Calculated properties

According to HISS, interstitial O2 in a-InGaZnO with In:Ga:Zn = 1:1:4 (cavity-adjacent position occupied in the 0 charge state by spin-triplet O2, both O atoms uncoordinated by metal, ε_F at the CBM, chemical potential taken from O2 gas) (remark: a learned potential made the glass; not checked against measurements, and a related check on crystals missed; without dispersion; one site in one model) has an energy required to form the defect in charge state 0 of 0.45 eV, an energy required to form the defect in charge state -1 of -0.81 eV and an energy required to form the defect in charge state -2 of -1.42 eV.
According to r2SCAN+rVV10, a periodic (001) heterostructure of alternating B1-phase SrO and BaO layers (2/1 cation-plane stacking, zero stress, I4/mmm symmetry) (remark: not checked against measurements) has a Ba-site ECoN of 6, a max. Ba displacement from ideal site of 0.00 Å and a max. O displacement from ideal site of 0.10 Å.
According to DFT (r2SCAN), an O atom (bonded to 1 Ga and 2 Zn; 3.05 Å from the defect) at an O vacancy (charge 0; the missing O was bonded to 1 In, 1 Ga and 1 Zn; nearest metals Ga at 1.4 Å, In at 1.8 Å, Zn at 2.4 Å, Zn at 3.2 Å and Zn at 3.3 Å) in amorphous InGaZnO_x (In/Ga/Zn molar ratio 1/1/2) (remark: such values missed their lab check; a learned potential made the glass) has a C_Q(¹⁷O) of 4.66 MHz and an EFG asymmetry parameter η of 0.80.
According to optB88-vdW//r2SCAN+rVV10, the reaction MoO2Cl2 → MoO2Cl* + Cl* at a full inhibitor layer of butylphosphonic acid (bound by BuPO3H2 → PC4H10O3* + ½ H2; 5.4 per nm²) on clean (110) facet of W (in-plane cell area 1.48 nm²) (remark: not checked against measurements; a product has no bond to the surface, and might desorb; includes a rearrangement of the surface; the inhibitors move aside, over an unknown barrier) has a reaction energy from the separated reactants to the adsorbed products of -0.70 eV.
At the optB86b-vdW on r2SCAN geometries level, a Si-on-Ti substitution in dititanium nitride (Ti2N) (No. 136) (remark: not checked against measurements) shows a solution energy of Si relative to bulk Si and bulk Ti of 3.11 eV.
At the r2SCAN+rVV10 level, a surface Hf atom (bonded to 6 O, and to C of the adsorbate; 1.5 Å below the adsorbate-free surface's top heavy atom) beside intact adsorbed 1,3-dimethylimidazol-2-ylidene on hydroxylated monoclinic HfO2(-111), with 2.3 terminal OH and 2.3 bridging OH per nm² (coverage 0.76 per nm²) shows a minimum Hf–O bond length of 2.07 Å, a longest Hf–O bond length of 2.21 Å and a Hf–C bond length to the adsorbate of 2.49 Å.
At the transition-state theory on HSE06-D3(BJ)//r2SCAN+rVV10 level, the reaction Hacac → acac* + H* (by O-H scission, opening one of the surface's Si-Si bonds; Hacac = acetylacetone (enol)) on Si(100)-(2×1) with two H per dimer, one on each dimer atom (in-plane cell area 1.18 nm², pressure of the gas 10 Pa) (remark: r2SCAN+rVV10 missed its lab check on sticking probabilities; the product can fall back, so it assumes a further step that takes 1 s; the saddle may be that of another motion; with estimated vibrations) shows a log₁₀ of the net reaction rate per surface site (s⁻¹) at 150 °C, side reactions ignored of -12.4, a log₁₀ of the net reaction rate per surface site (s⁻¹) at 250 °C, side reactions ignored of -10.2, a log₁₀ of the net reaction rate per surface site (s⁻¹) at 350 °C, side reactions ignored of -10.1 and a log₁₀ of the net reaction rate per surface site (s⁻¹) at 450 °C, side reactions ignored of -10.6.
According to DFT (r2SCAN), the (0001) surface of MoP (P-6m2) (WC-type structure, 15.9 Å slab, relaxed in the 1×1 cell, cut between atomic planes 1.59 Å apart, with P outermost on one side and Mo on the other, on the side cut with Mo outermost, for the outermost Mo atom) has an outward relaxation relative to the bulk-terminated position of -0.11 Å, a magnitude of the lateral shift from the unrelaxed bulk position of 0.00 Å, a partial charge from Bader analysis of 0.42 e and a nearest Mo–P separation of 2.33 Å.
According to DFT (PBEsol), a Sb-on-Ni substitution in B2 nickel monoaluminide (No. 221) (remark: not checked against measurements) has an isotropic elastic dipole (positive for lattice expansion) of 17.3 eV.
At the r2SCAN+rVV10 level, Lu-doped polar orthorhombic ZrO2 (Pca2₁) with Lu on 18.8% of cation sites and charge-compensating vacancies on 4.69% of O sites (zero stress, single Zr26Lu6O61 SQS, single domain, axis 1 ∥ long axis, axis 3 ∥ P (fluorite reference)) (remark: the polar phase is strongly distorted; functionals disagree widely) shows a frozen-ion piezoelectric constant e33 of 0.41 C m⁻² and a piezoelectric tensor component e33, internal-displacement contribution of -0.45 C m⁻².
According to transition-state theory on optB88-vdW//r2SCAN+rVV10, the reaction EtOH → C2H5O* + H* (by C-H scission, with further changes of bonds; EtOH = ethanol) on clean C54-TiSi2(001) surface (in-plane cell area 1.57 nm², pressure of the gas 10 Pa) (remark: r2SCAN+rVV10 missed its lab check on sticking probabilities; assumes that the H is carried off; other bonds change too; the slab has a lower form; with estimated vibrations) has a log₁₀ of the net reaction rate per surface site (s⁻¹) at 150 °C, side reactions ignored of -1.2, a log₁₀ of the net reaction rate per surface site (s⁻¹) at 250 °C, side reactions ignored of 0.3, a log₁₀ of the net reaction rate per surface site (s⁻¹) at 350 °C, side reactions ignored of 0.4 and a log₁₀ of the net reaction rate per surface site (s⁻¹) at 450 °C, side reactions ignored of 0.5.
At the rev-vdW-DF2 level, subsurface O interstitial in Rh(111) (O areal density 1.8 nm⁻², energetically preferred site in the top 2.15 Å of the solid) (remark: this method missed its lab check on pure metals) shows an absorption energy (O referenced to gas-phase H2O − H2, negative = exothermic) of 3.05 eV and an energy relative to adsorbed O of 2.91 eV.
According to DFT (PBEsol), an Al(111) substrate with a pseudomorphic Au coating (remark: the same calculation in r2SCAN+rVV10 missed its lab check on wetting) has a layer 1 addition energy per atom, relative to the equilibrium bulk metal (negative: wets) of -0.36 eV, a layer-resolved formation energy per atom, ML 2, relative to unstrained bulk metal of -0.01 eV, a layer-resolved formation energy per atom, ML 3, relative to unstrained bulk metal of 0.06 eV, a change in surface energy on adding the first monolayer, relative to the bulk metal of -0.83 J/m^2, a per-atom atomization energy of the first adsorbed monolayer, to free atoms and the bare substrate of 4.09 eV and an energy per film atom to move the first monolayer from on top of the substrate to just below its top layer of -0.04 eV.
According to LAK + Landauer transport, interstitial S at the asymmetric 70° grain boundary (10 -6 -4 1)/(8 -6 -2 -9) in hcp Ru (site ranked 3 of 76 from the most stable by a learned potential, 0.99 solute atoms per nm²) (remark: the same calculation in r2SCAN missed its lab check on pure metals' clean boundaries) has an impurity-induced excess boundary resistance (resistance × area) of 0.028 fΩ m², a RA of 0.793 fΩ m², an average reflection probability R for electrons incident from the (10 -6 -4 1) grain of 52.8 %, an average reflection probability R for electrons incident from the (8 -6 -2 -9) grain of 58.4 % and a Landauer conductance per unit cross-sectional area of 0.7013 ×10¹⁵ S/m².
At the optB88-vdW//rev-vdW-DF2 level, the reaction Ti(CH3NCH2)(N(CH3)2)* → Ti(N(CH3)2)* + CH3NCH2* on Al-terminated γ-TiAl(110) (remark: the same calculation in rev-vdW-DF2 missed its lab check) shows an E_a from the adsorbed reactant of 1.69 eV.
According to harmonic transition-state theory on RPBE//rev-vdW-DF2, the decomposition SiClF* → SiCl* + F* over Si-terminated PtSi(011), indexed with b < a < c has a 200 °C forward rate constant, log10(k/s⁻¹) of 4.5, a 300 °C forward rate constant, log10(k/s⁻¹) of 5.9, a 400 °C forward rate constant, log10(k/s⁻¹) of 6.9 and a 300 °C reverse rate constant per site at unit coverages, log10(k/s⁻¹) of 2.2.